First-principles data

r2SCAN run on ZrRhPdCu (F-43m) finished: formation energy = -0.57 eV/atom